Calculated properties

Formula, Case, Method, Remark, NQCC C_Q for ²H [MHz], Quadrupole asymmetry parameter η
low-density amorphous InGaZnO₄ (5.24 g/cm³), "H atom (neighbours Zn at 1.63 Å (which has 3 O), Zn at 2.13 Å (4 O), In at 2.21 Å (4 O); nearest O at 2.75 and 3.02 Å) at an O vacancy holding two H (charge +2; as one H on metal and a hydroxyl; the missing O was bonded to 2 In and 2 Zn; nearest metals Zn at 1.9 Å, Zn at 2.0 Å, In at 2.3 Å, In at 2.7 Å and Ga at 3.5 Å)", HSE06 on r2SCAN geometries, "such values missed their lab check, which had only other elements; a learned potential made the glass", 0.057, 0.35
amorphous ternary oxide containing gallium and zinc in a mole ratio of 5 to 1, "H atom (of a hydroxyl; nearest O at 0.975 and 2.02 Å; its O has Ga at 1.88 Å (which has 4 O), Ga at 2.00 Å (5 O)) at interstitial H (charge -1; as a hydroxyl; nearest metals Ga at 2.4 Å, Ga at 2.6 Å, Ga at 2.6 Å, Ga at 2.8 Å and Zn at 2.8 Å)", HSE06 on r2SCAN geometries, "such values missed their lab check, which had only other elements; a learned potential made the glass; it may ionize in a larger cell; metals trap two of the electrons, and in HSE06 such forms are almost never as stable as charge +1; includes a lasting rearrangement of the glass", 0.263, 0.08
amorphous ternary oxide containing indium and gallium in a mole ratio of 1 to 1, "H atom (of a hydroxyl; nearest O at 0.971 and 2.31 Å; its O has Ga at 1.89 Å (which has 4 O), In at 2.28 Å (6 O)) at an O vacancy holding two H (charge +2; as one H on metal and a hydroxyl; the missing O was bonded to 1 In and 2 Ga; nearest metals Ga at 1.8 Å, Ga at 1.9 Å, In at 2.4 Å, Ga at 3.4 Å and In at 3.8 Å)", LAK on r2SCAN geometries, "such values missed their lab check, which had only other elements; a learned potential made the glass", 0.284, 0.05
a-In–Ga–Zn–O with cation ratio In:Ga:Zn = 4:1:1, "H atom (of a hydroxyl; nearest O at 0.973 and 2.08 Å; its O has In at 2.07 Å (which has 6 O), In at 2.21 Å (4 O), In at 2.54 Å (7 O)) at interstitial H (charge -1; as a hydroxyl; nearest metals In at 2.4 Å, In at 2.5 Å, In at 2.8 Å, In at 2.9 Å and In at 2.9 Å)", HSE06 on r2SCAN geometries, "such values missed their lab check, which had only other elements; a learned potential made the glass; it may ionize in a larger cell; metals trap two of the electrons, and in HSE06 such forms are almost never as stable as charge +1; includes a lasting rearrangement of the glass", 0.275, 0.07
a-In–Ga–Zn–O with cation ratio In:Ga:Zn = 1:3:2, "H atom (neighbours Zn at 1.69 Å (which has 3 O), In at 2.03 Å (5 O); nearest O at 2.42 and 2.56 Å) at an O vacancy holding two H (charge 0; as two H on metals; the missing O was bonded to 1 In, 1 Ga and 2 Zn; nearest metals Zn at 1.7 Å, Ga at 1.9 Å, Zn at 2.3 Å, In at 2.4 Å and Zn at 3.5 Å)", HSE06 on r2SCAN geometries, "such values missed their lab check, which had only other elements; a learned potential made the glass", 0.058, 0.02
amorphous In-Zn oxide (In:Zn = 1:1), "H atom (of a hydroxyl; nearest O at 0.972 and 2.28 Å; its O has Zn at 2.06 Å (which has 4 O), In at 2.28 Å (6 O), In at 2.29 Å (6 O)) at interstitial H (charge +1; as a hydroxyl; nearest metals Zn at 2.5 Å, In at 2.6 Å, In at 2.6 Å, Zn at 2.6 Å and Zn at 2.9 Å)", r²SCAN, "such values missed their lab check, which had only other elements; a learned potential made the glass; includes a lasting rearrangement of the glass", 0.278, 0.03
amorphous ternary oxide containing indium and gallium in a mole ratio of 1 to 5, "H atom (neighbours Ga at 1.62 Å (which has 4 O), Ga at 1.89 Å (4 O); nearest O at 2.48 and 2.63 Å) at an O vacancy holding one H (charge -1; as H on metal; the missing O was bonded to 3 Ga; nearest metals Ga at 1.6 Å, In at 1.8 Å, Ga at 2.1 Å, Ga at 3.1 Å and Ga at 3.4 Å)", r²SCAN, "such values missed their lab check, which had only other elements; a learned potential made the glass; metals trap two of the electrons, and in HSE06 such forms are almost never as stable as charge +1", 0.090, 0.04
a-In–Ga–Zn–O with cation ratio In:Ga:Zn = 1:4:1, "H atom (neighbours Ga at 1.54 Å (which has 3 O); nearest O at 2.31 and 2.63 Å) at an O vacancy holding one H (charge -1; as H on metal; the missing O was bonded to 1 In and 2 Ga; nearest metals Ga at 1.5 Å, In at 1.6 Å, Ga at 2.3 Å, Ga at 3.3 Å and Zn at 3.6 Å)", HSE06 on r2SCAN geometries, "such values missed their lab check, which had only other elements; a learned potential made the glass; metals trap two of the electrons, and in HSE06 such forms are almost never as stable as charge +1", 0.079, 0.09
amorphous In-Zn oxide (In:Zn = 2:1), "H atom (of a hydroxyl; nearest O at 0.984 and 1.73 Å; its O has Zn at 1.96 Å (which has 4 O), In at 2.30 Å (5 O), In at 2.49 Å (7 O)) at interstitial H (charge -1; as a hydroxyl; nearest metals In at 2.3 Å, Zn at 2.3 Å, In at 2.4 Å, In at 2.5 Å and In at 2.9 Å)", LAK on r2SCAN geometries, "such values missed their lab check, which had only other elements; a learned potential made the glass; it may ionize in a larger cell; metals trap two of the electrons, and in HSE06 such forms are almost never as stable as charge +1; includes a lasting rearrangement of the glass", 0.227, 0.05
a-In–Ga–Zn–O with cation ratio In:Ga:Zn = 1:1:2, "H atom (neighbours Zn at 1.67 Å (which has 3 O), Zn at 1.86 Å (5 O), In at 2.15 Å (4 O); nearest O at 2.46 and 2.50 Å) at interstitial H (charge -1; as H on metal; nearest metals Zn at 1.7 Å, Zn at 1.9 Å, In at 2.2 Å, Zn at 2.7 Å and Ga at 3.5 Å)", HSE06 on r2SCAN geometries, "such values missed their lab check, which had only other elements; a learned potential made the glass; usually not the lowest form at this charge", 0.045, 0.40
a-In–Ga–Zn–O with cation ratio In:Ga:Zn = 2:2:1, "H atom (neighbours In at 1.82 Å (which has 5 O), In at 2.06 Å (5 O); nearest O at 2.54 and 2.63 Å) at interstitial H (charge -1; as H on metal; nearest metals In at 1.8 Å, In at 2.1 Å, Ga at 3.3 Å, Zn at 3.4 Å and In at 3.6 Å)", LAK on r2SCAN geometries, "such values missed their lab check, which had only other elements; a learned potential made the glass; usually not the lowest form at this charge", 0.050, 0.48
amorphous Ga-Zn oxide (Ga:Zn = 1:1), "H atom (neighbours Zn at 1.60 Å (which has 3 O), Zn at 1.86 Å (4 O); nearest O at 2.40 and 2.50 Å) at interstitial H (charge -1; as H on metal; nearest metals Zn at 1.6 Å, Zn at 1.9 Å, Ga at 2.2 Å, Ga at 3.0 Å and Ga at 3.1 Å)", HSE06 on r2SCAN geometries, "such values missed their lab check, which had only other elements; a learned potential made the glass; usually not the lowest form at this charge", 0.062, 0.23
Ga₂O₃ (amorphous), "H atom (neighbours Ga at 1.52 Å (which has 4 O); nearest O at 2.39 and 2.53 Å) at an O vacancy holding one H (charge -1; as H on metal; the missing O was bonded to 3 Ga; nearest metals Ga at 1.1 Å, Ga at 1.6 Å, Ga at 2.5 Å, Ga at 3.1 Å and Ga at 3.4 Å)", LAK on r2SCAN geometries, "such values missed their lab check, which had only other elements; a learned potential made the glass; metals trap two of the electrons, and in HSE06 such forms are almost never as stable as charge +1", 0.086, 0.04
a-In–Ga–Zn–O with cation ratio In:Ga:Zn = 3:1:1, "H atom (neighbours Zn at 1.70 Å (which has 3 O), Zn at 1.87 Å (4 O); nearest O at 2.67 and 2.73 Å) at an O vacancy holding two H (charge 0; as two H on metals; the missing O was bonded to 1 In and 3 Zn; nearest metals Zn at 1.9 Å, Zn at 2.1 Å, In at 2.1 Å, Zn at 2.8 Å and Zn at 3.3 Å)", r²SCAN, "such values missed their lab check, which had only other elements; a learned potential made the glass", 0.059, 0.16
amorphous In-Ga-Zn oxide (In:Ga:Zn = 2:1:1), "H atom (of a hydroxyl; nearest O at 0.980 and 1.97 Å; its O has Ga at 2.03 Å (which has 5 O), In at 2.30 Å (4 O)) at interstitial H (charge -1; as a hydroxyl; nearest metals Ga at 2.4 Å, Ga at 2.7 Å, In at 2.7 Å, Ga at 2.8 Å and Ga at 3.1 Å)", r²SCAN, "such values missed their lab check, which had only other elements; a learned potential made the glass; the structure isn't a minimum in HSE06; it may ionize in a larger cell; metals trap two of the electrons, and in HSE06 such forms are almost never as stable as charge +1", 0.250, 0.05
amorphous ternary oxide containing gallium and zinc in a mole ratio of 2 to 1, "H atom (neighbours Ga at 1.57 Å (which has 3 O); nearest O at 2.66 and 2.73 Å) at an O vacancy holding one H (charge +1; as H on metal; the missing O was bonded to 2 Ga and 2 Zn; nearest metals Ga at 1.8 Å, Zn at 2.1 Å, Ga at 2.4 Å, Zn at 2.6 Å and Ga at 3.4 Å)", HSE06 on r2SCAN geometries, "such values missed their lab check, which had only other elements; a learned potential made the glass", 0.078, 0.05
a-In–Ga–Zn–O with cation ratio In:Ga:Zn = 1:2:1, "H atom (neighbours Ga at 1.58 Å (which has 3 O), Ga at 1.98 Å (4 O); nearest O at 2.35 and 2.54 Å) at an O vacancy holding one H (charge -1; as H on metal; the missing O was bonded to 3 Ga; nearest metals Ga at 1.4 Å, Zn at 2.0 Å, Ga at 2.3 Å, Zn at 3.0 Å and Ga at 3.2 Å)", HSE06 on r2SCAN geometries, "such values missed their lab check, which had only other elements; a learned potential made the glass; metals trap two of the electrons, and in HSE06 such forms are almost never as stable as charge +1", 0.072, 0.34
a-In–Ga–Zn–O with cation ratio In:Ga:Zn = 5:1:6, "H atom (neighbours In at 1.85 Å (which has 4 O), Zn at 1.87 Å (4 O); nearest O at 2.67 and 2.73 Å) at an O vacancy holding one H (charge -1; as H on metal; the missing O was bonded to 1 In, 1 Ga and 2 Zn; nearest metals Zn at 2.0 Å, In at 2.1 Å, Zn at 2.3 Å, Ga at 2.4 Å and Zn at 2.9 Å)", HSE06 on r2SCAN geometries, "such values missed their lab check, which had only other elements; a learned potential made the glass; it may ionize in a larger cell; metals trap two of the electrons, and in HSE06 such forms are almost never as stable as charge +1", 0.037, 0.76
a-In–Ga–Zn–O with cation ratio In:Ga:Zn = 4:2:3, "H atom (neighbours Ga at 1.56 Å (which has 3 O), Ga at 1.91 Å (3 O); nearest O at 2.48 and 2.50 Å; H at 2.08 Å) at an O vacancy holding two H (charge 0; as two H on metals; the missing O was bonded to 2 In and 2 Ga; nearest metals Ga at 1.7 Å, Ga at 2.2 Å, In at 2.4 Å, In at 2.4 Å and Zn at 3.6 Å)", r²SCAN, "such values missed their lab check, which had only other elements; a learned potential made the glass", 0.084, 0.19
amorphous ternary oxide containing gallium and zinc in a mole ratio of 1 to 5, "H atom (of a hydroxyl; nearest O at 0.979 and 1.99 Å; its O has Ga at 1.93 Å (which has 4 O), Zn at 2.12 Å (4 O), Zn at 2.37 Å (3 O)) at interstitial H (charge -1; as a hydroxyl; nearest metals Zn at 2.3 Å, Zn at 2.4 Å, Ga at 2.5 Å, Zn at 2.5 Å and Zn at 2.6 Å)", HSE06 on r2SCAN geometries, "such values missed their lab check, which had only other elements; a learned potential made the glass; it may ionize in a larger cell; metals trap two of the electrons, and in HSE06 such forms are almost never as stable as charge +1; includes a lasting rearrangement of the glass", 0.251, 0.02
a-In–Ga–Zn–O with cation ratio In:Ga:Zn = 10:1:1, "H atom (of a hydroxyl; nearest O at 0.986 and 2.76 Å; its O has In at 2.15 Å (which has 5 O), In at 2.17 Å (6 O), In at 2.35 Å (5 O)) at interstitial H (charge -1; as a hydroxyl; nearest metals In at 2.4 Å, In at 2.5 Å, In at 2.6 Å, In at 2.7 Å and In at 2.9 Å)", r²SCAN, "such values missed their lab check, which had only other elements; a learned potential made the glass; the structure isn't a minimum in HSE06; it may ionize in a larger cell; metals trap two of the electrons, and in HSE06 such forms are almost never as stable as charge +1; includes a lasting rearrangement of the glass", 0.238, 0.07
amorphous ternary oxide containing indium and gallium in a mole ratio of 3 to 1, "H atom (of a hydroxyl; nearest O at 0.972 and 2.16 Å; its O has Ga at 1.90 Å (which has 3 O), In at 2.09 Å (6 O)) at interstitial H (charge -1; as a hydroxyl; nearest metals Ga at 2.5 Å, In at 2.6 Å, In at 2.9 Å, Ga at 3.0 Å and In at 3.1 Å)", r²SCAN, "such values missed their lab check, which had only other elements; a learned potential made the glass; metals trap two of the electrons, and in HSE06 such forms are almost never as stable as charge +1", 0.277, 0.06
a-In–Ga–Zn–O with cation ratio In:Ga:Zn = 1:3:6, "H atom (of a hydroxyl; nearest O at 0.990 and 1.90 Å; its O has Zn at 2.00 Å (which has 4 O), Zn at 2.12 Å (5 O), Zn at 2.19 Å (5 O)) at interstitial H (charge +1; as a hydroxyl; nearest metals Zn at 2.4 Å, Zn at 2.5 Å, Zn at 2.6 Å, Zn at 2.8 Å and Zn at 2.9 Å)", LAK on r2SCAN geometries, "such values missed their lab check, which had only other elements; a learned potential made the glass; includes a lasting rearrangement of the glass", 0.222, 0.01
a-In–Ga–Zn–O with cation ratio In:Ga:Zn = 3:1:2, "H atom (of a hydroxyl; nearest O at 0.981 and 1.83 Å; its O has Zn at 2.07 Å (which has 4 O), In at 2.12 Å (5 O)) at interstitial H (charge +1; as a hydroxyl; nearest metals Zn at 2.4 Å, In at 2.7 Å, In at 2.7 Å, In at 2.7 Å and Ga at 3.4 Å)", LAK on r2SCAN geometries, "such values missed their lab check, which had only other elements; a learned potential made the glass", 0.243, 0.09